compound & functional & remark & result \\
\hline
Na(100)/FePt(001), coincidence cell 3 & r²SCAN+rVV10 & - & work of separation 1.86 J/m^2; smallest cross-interface atomic separation 2.83 angstrom; contact potential difference -2.48 eV \\
Zr(10$\bar{1}$0)/RuO$_2$(110), coincidence cell 3 & r²SCAN+rVV10 & - & work of separation 5.99 J/m^2; smallest cross-interface atomic separation 2.04 angstrom; contact potential difference -1.65 eV \\
hexagonal Si$_3$N$_4$(10$\bar{1}$0)/Ba$_2$ZrO$_4$(001) & r²SCAN+rVV10 & - & work of separation 2.14 J/m^2; smallest cross-interface atomic separation 1.62 angstrom; interface dipole potential step ΔV 3.74 eV \\
P63/mmc K3Bi(10-11) on C2/m Ga2O3(100) & r²SCAN+rVV10 & - & work of separation 0.631 J/m^2; smallest cross-interface atomic separation 2.85 angstrom; interface dipole potential step ΔV -2.07 eV \\
CaMg$_2$As$_2$(0001)/Sb$_2$Te$_3$(0001) & r²SCAN+rVV10 & - & work of separation 0.483 J/m^2; smallest cross-interface atomic separation 2.96 angstrom; interface dipole potential step ΔV -0.453 eV \\
Fddd Ag2SeO4(011) on Pm-3m BaSnO3(110) & r²SCAN+rVV10 & - & work of separation 1.44 J/m^2; smallest cross-interface atomic separation 2.28 angstrom; interface dipole potential step ΔV -0.316 eV \\
F-43m InAs(110) on Cmcm Ta3N5(001) & r²SCAN+rVV10 & - & work of separation 0.829 J/m^2; smallest cross-interface atomic separation 2.27 angstrom; interface dipole potential step ΔV 0.611 eV \\
BaS$_3$(100)/rhombohedral Al$_2$O$_3$(0001) & r²SCAN+rVV10 & - & work of separation 0.963 J/m^2; smallest cross-interface atomic separation 2.27 angstrom; interface dipole potential step ΔV 2.04 eV \\
t-ZrO$_2$(001)/CdCN$_2$(01$\bar{1}$2), coincidence cell 2 & r²SCAN+rVV10 & - & work of separation 0.970 J/m^2; smallest cross-interface atomic separation 2.19 angstrom; interface dipole potential step ΔV 1.09 eV \\
Ti(10$\bar{1}$0)/Ti$_3$Al(10$\bar{1}$0) & r²SCAN+rVV10 & - & work of separation 4.86 J/m^2; smallest cross-interface atomic separation 2.85 angstrom; contact potential difference 0.341 eV \\
Ba$_3$GeO(010)/Ca$_3$Ti$_2$O$_7$(100) & r²SCAN+rVV10 & - & work of separation 0.826 J/m^2; smallest cross-interface atomic separation 2.23 angstrom; interface dipole potential step ΔV 0.0449 eV \\
Nb(100)/triclinic HfZrO$_4$(110) [baddeleyite (110)], coincidence cell 4 & r²SCAN+rVV10 & this method failed a lab check: work of separation & work of separation 2.15 J/m^2 \\
ScNiSb(110)/GeS(001) & r²SCAN+rVV10 & - & work of separation 1.33 J/m^2; smallest cross-interface atomic separation 2.21 angstrom; interface dipole potential step ΔV -0.642 eV \\
RuAl(100)/NiO(100) & r²SCAN+rVV10 & this method failed a lab check: work of separation & work of separation 3.63 J/m^2 \\
AgSbF$_6$(110)/Si(110) & r²SCAN+rVV10 & - & work of separation 1.77 J/m^2; smallest cross-interface atomic separation 1.62 angstrom; interface dipole potential step ΔV 2.26 eV \\
I4/mcm Mo2B(211) on P-6m2 WC(10-10) & r²SCAN+rVV10 & - & work of separation 5.31 J/m^2; smallest cross-interface atomic separation 1.61 angstrom; contact potential difference -0.648 eV \\
I4/mmm ZrH2(112) on Pca21 ZrO2(100) & r²SCAN+rVV10 & this method failed a lab check: work of separation & work of separation 1.42 J/m^2 \\
Nd$_2$S$_3$(101)/InP(110) & r²SCAN+rVV10 & - & work of separation 0.712 J/m^2; smallest cross-interface atomic separation 2.57 angstrom; interface dipole potential step ΔV -0.639 eV \\
BiTi$_8$O$_7$(010)/TaSi$_2$(10$\bar{1}$0) & r²SCAN+rVV10 & - & work of separation 2.43 J/m^2; smallest cross-interface atomic separation 2.17 angstrom; contact potential difference -0.474 eV \\
Pnma YAlO3(001) on R-3 MnTiO3(10-14), fit 2 & r²SCAN+rVV10 & - & work of separation 2.38 J/m^2; smallest cross-interface atomic separation 1.91 angstrom; interface dipole potential step ΔV -0.404 eV \\
Cr$_2$AlC(0001)/Pt(111) & r²SCAN+rVV10 & - & work of separation 6.23 J/m^2; smallest cross-interface atomic separation 2.63 angstrom; contact potential difference -1.07 eV \\
Cmce BaSiN2(010) on I-42d CuInS2(110) & r²SCAN+rVV10 & - & work of separation 0.564 J/m^2; smallest cross-interface atomic separation 3.29 angstrom; interface dipole potential step ΔV -2.91 eV \\
CuZn(110) on BeAl2O4(100) (olivine structure) & r²SCAN+rVV10 & this method failed a lab check: a work of adhesion's change between two substrates & work of separation 1.59 J/m^2; adhesion energy W$_{ad}$ (capped at twice the metal's surface energy) 1.59 J/m^2; Young–Dupré contact angle 90.9 deg \\
TaNi$_2$(001)/t-ZrO$_2$(001) & r²SCAN+rVV10 & this method failed a lab check: work of separation & work of separation 1.61 J/m^2 \\
tetragonal PbTiO$_3$(210)/LaScO$_3$(111) & r²SCAN+rVV10 & - & work of separation 2.55 J/m^2; smallest cross-interface atomic separation 1.85 angstrom; interface dipole potential step ΔV 1.21 eV \\
P4/nmm CaHI(001) on F-43m InP(110) & r²SCAN+rVV10 & - & work of separation 0.242 J/m^2; smallest cross-interface atomic separation 3.54 angstrom; interface dipole potential step ΔV -0.348 eV \\
PbZrO$_3$(100)/Bi$_2$OS$_2$(001) & r²SCAN+rVV10 & - & work of separation 0.497 J/m^2; smallest cross-interface atomic separation 2.54 angstrom; interface dipole potential step ΔV 0.0378 eV \\
Zn(0001)/Na$_2$S(110), coincidence cell 2 & r²SCAN+rVV10 & this method failed a lab check: work of separation & work of separation 0.651 J/m^2 \\
InGaN$_2$(010) [wurtzite (10-10)]/MgSiN$_2$(010) & r²SCAN+rVV10 & - & work of separation 2.15 J/m^2; smallest cross-interface atomic separation 1.81 angstrom; interface dipole potential step ΔV 0.297 eV \\
In(101)/LaZn(111), coincidence cell 3 & r²SCAN+rVV10 & - & work of separation 1.99 J/m^2; smallest cross-interface atomic separation 2.91 angstrom; contact potential difference 1.49 eV \\
P63/mmc AuSn(0001) on Fm-3m TaN(100), fit 2 & r²SCAN+rVV10 & - & work of separation 1.55 J/m^2; smallest cross-interface atomic separation 2.68 angstrom; contact potential difference 1.29 eV \\
IrO$_2$(110)/BaS$_3$(001) & r²SCAN+rVV10 & this method failed a lab check: work of separation & work of separation 1.69 J/m^2 \\